Calculated properties

Crystal; Space group; Case; Method; Remark; Result
α-cristobalite SiO₂(101) slab with single (Q3) silanols at a coverage of 4.9 nm⁻²; -; "N atom (in C4H13N2OV; bonded to 2 C and V; one of 2 alike) of the adsorbed product of the step O-V(NMe2)3* + H2O → O-V(NMe2)2(OH)* + HNMe2 (earlier: V(NMe2)4 binds at O-H and loses NMe2 as HNMe2), coverage 0.61 per nm²"; HSE06 ΔSCF on r2SCAN+rVV10 geometries; "not checked against measurements; the product may have lower forms"; N 1s core-level shift with respect to N bound to 3 H atoms in gaseous NH₃ -1.40 eV
CoSi₂; Fm3̄m; one added atom of palladium, having taken the site of one Co, which it pushed off; r2SCAN + defect scattering theory; "not checked against measurements; less reliable, as a host atom has left its site"; residual resistivity per atomic percent in the dilute limit 11.3 μΩ cm per at.%
pristine copper (100) substrate; -; "Mg atom (in C5H5Mg; bonded to 5 C, and to 4 Cu of the surface) of reacted MgCp2 (split into C5H5Mg (on Cu) and C5H5 (on Cu)), coverage 0.99 per nm²"; r2SCAN ΔSCF on r2SCAN+rVV10 geometries; "not checked against measurements; other products may be lower"; "core-level Mg 2p3/2 binding-energy shift (relative to Mg bonded to 10 C in gaseous MgCp2, after adding the adsorbate-free surface's work function) -2.21 eV; initial-state part of the Mg 2p3/2 shift (relative to Mg bonded to 10 C in gaseous MgCp2, after adding the adsorbate-free surface's work function) 0.45 eV; final-state (screening) part of the Mg 2p3/2 shift (relative to Mg bonded to 10 C in gaseous MgCp2, after adding the adsorbate-free surface's work function) -2.66 eV"
(100)-oriented TiN with 22.4 × 10¹⁴ hydrogen atoms/cm² added to its bare surface; -; recoil ejection of NH3 from the surface, kick along the outward normal to the group NH3 as a whole, which has 1 N-Ti bond to the surface and whose N lies 0.64 Å below the highest atom, 0.71 nm² cell at 0 K, one trajectory after a recoil of 1.163 eV; r2SCAN molecular dynamics; may be off, as the trajectory didn't conserve energy well; "normal component of the NH₃ kinetic energy after 14.8 fs 0.82 eV; normal component of the NH₃ kinetic energy after 34.3 fs 0.45 eV; normal component of the NH₃ kinetic energy after 59.8 fs 0.29 eV; normal component of the NH₃ kinetic energy after 88.3 fs 0.24 eV; normal component of the NH₃ kinetic energy after 119.8 fs 0.21 eV"